Within SevenNet-0 (machine-learned potential), Pt2Ni3TiAl6 intermetallic (Amm2) (+0.75% uniaxial strain along [100]) (remark: doubtful: it relaxed to a cell whose proportions differ from the given one's by over 8%) is found to have a volume of 13.6 Å³/atom.
Fe5Sn (P-3m1) was studied in DFT (LDA), where its net moment equals 1.75 μB/atom.
Within hybrid DFT (HSE06), A-type Y2O3 (P-3m1) (-1.2% uniaxial strain along [1-100]) is found to have a mean electron mass of 0.76 m_e.
Within DFT-PBEsol, LuCoC2 (lutetium cobalt carbide) (P4/nmm) is found to have a volume of 10.5 Å³/atom.
Within DFT-PBEsol, NbVMo4 (P21/m) (+2.4% biaxial strain in the (001) plane) is found to have a volume of 15.6 Å³/atom.
WMoPd4 intermetallic (P4/mmm) (+4.5% shear strain between [001] and [110]) was studied in MVS, where its reflectance at 589 nm equals 63.91 %, its refractive index at 589 nm equals 2.367, its extinction coefficient at 589 nm equals 3.860, its refractive index at 193 nm equals 0.982 and its extinction coefficient at 193 nm equals 2.411.
Li2Al2SeS3 (P1) (P1 order with 58% unlike pairs) was studied in PET-OMAD-S (machine-learned potential), where its volume equals 20.1 Å³/atom.
Ru4Ir5 (I4/mmm) was studied in r²SCAN+rVV10, where its energy of formation equals -0.03 eV/atom.
Within hybrid DFT (HSE06), CaTlInPbBr6 (R3) (remark: doubtful) is found to have a mean electron mass of 0.74 m_e.
Within M06-SX, SnSb2O6 (C2/c) (-2.4% biaxial strain in the (001) plane, other dimensions held) is found to have a calculated band gap of 0.80 eV.
Within MACE-MPA-0 (machine-learned potential), MnNi6Cu intermetallic (P4/mmm) is found to have a volume of 11.3 Å³/atom.
Within mTASK, InAl3As3P (Amm2) (+1.5% shear strain between [100] and [001]) is found to have a median energy of the optical transitions of 5.946 eV.